monoclinic ScNa₂SbSe₄ (P2/m) by r2SCAN meta-GGA -> bulk modulus 44 GPa
CaCu2Ga (R-3m) by r2SCAN meta-GGA -> formation energy -0.29 eV per atom
tetragonal Co₈W (I4/mmm) by DFT (PBEsol) -> bulk modulus 257 GPa
HfTiNb2Si4 (Pmmm) by DFT (PBEsol) -> density of states within about 0.2 eV of the Fermi level 0.534 states/eV per atom
hexagonal MnCuS₂ (P6₃/mmc) by MACE-MPA-0 (machine-learned potential) -> shear modulus (Hill average) 31.38 GPa, Young's modulus (Hill average) 80.84 GPa, elastic constant C11 80.82 GPa, elastic constant C12 22.30 GPa, elastic constant C13 49.89 GPa, elastic constant C33 275.5 GPa
cubic SrSiS₃ (Pm3̄m) by TM -> density of states within about 0.2 eV of the Fermi level 0.381 states/eV per atom
tetragonal AlGa₃In₄Sb₈ (P4̄m2) by r2SCAN meta-GGA -> lattice constant a 4.488 Å, lattice constant c 25.44 Å, density 5.410 g/cm³, mean distance to the nearest neighbour 2.720 Å
orthorhombic V₁₀SrO₁₅ (Cmce) by GAM (remark: doubtful: the cell isn't fully relaxed) -> largest spin moment on one atom 2.165 μB
MoTa2Nb4 (C2/m) by r2SCAN meta-GGA -> formation energy -0.06 eV per atom
AgAlSe2 (P-4m2), +3% biaxial strain in the (001) plane by DFT (PBEsol) -> median energy of the optical transitions 4.662 eV, energy relative to the unstrained cell 7.304 meV/atom, mean in-plane stress, positive in tension 1.636 GPa
monoclinic Pt₅Ta (C2/m) by r2SCAN+rVV10 -> volume 15.4 Å³ per atom
trigonal Ni₂IrV₂Si₄ (P3m1), +2% uniaxial strain parallel to [0001] by rMS-RPBEl -> density of states within about 0.2 eV of the Fermi level 0.427 states/eV per atom, spin polarisation near the Fermi level 37.54 %, largest spin moment on one atom 0.781 μB